Crystal & Space group & Method & Result \\
\hline
BaCa(BO3)F & Cm & r²SCAN & stiffness coefficient c$_{46}$ 1.1 GPa \\
orthorhombic MgNb$_2$S$_4$ & Pnnm & r²SCAN & stiffness coefficient c$_{44}$ 47.6 GPa; stiffness coefficient c$_{55}$ 72.9 GPa; stiffness coefficient c$_{66}$ 54.0 GPa \\
triclinic BaBS$_3$ & P1 & r²SCAN+rVV10 & stiffness coefficient c$_{44}$ 11.2 GPa; stiffness coefficient c$_{55}$ 14.7 GPa; stiffness coefficient c$_{66}$ 17.5 GPa; stiffness coefficient c$_{14}$ 2.6 GPa; stiffness coefficient c$_{15}$ -6.5 GPa; stiffness coefficient c$_{16}$ 0.4 GPa \\
BaSrTe2 & P4/mmm & r²SCAN+rVV10 & stiffness coefficient c$_{11}$ 60.0 GPa; stiffness coefficient c$_{12}$ 33.1 GPa; stiffness coefficient c$_{13}$ 9.6 GPa; stiffness coefficient c$_{33}$ 83.6 GPa; stiffness coefficient c$_{44}$ 13.6 GPa; stiffness coefficient c$_{66}$ 36.9 GPa \\
cubic Mn$_5$PdS$_8$ & F$\bar{4}$3m & r²SCAN & stiffness coefficient c$_{11}$ 90.1 GPa; stiffness coefficient c$_{12}$ 70.3 GPa; stiffness coefficient c$_{44}$ 35.3 GPa \\
Ti7Ni6 & R-3m & r²SCAN & stiffness coefficient c$_{11}$ 299 GPa; stiffness coefficient c$_{12}$ 95.3 GPa; stiffness coefficient c$_{13}$ 104 GPa; stiffness coefficient c$_{33}$ 271 GPa; stiffness coefficient c$_{44}$ 58.7 GPa; stiffness coefficient c$_{14}$ 2.1 GPa \\
monoclinic Sr$_9$Cu$_2$Zn$_4$O$_{14}$ & C2/m & r²SCAN & stiffness coefficient c$_{46}$ -0.1 GPa \\
triclinic CrTi$_6$O$_{12}$ & P$\bar{1}$ & r²SCAN+U & stiffness coefficient c$_{45}$ -19.8 GPa; stiffness coefficient c$_{46}$ -3.4 GPa; stiffness coefficient c$_{56}$ 1.6 GPa \\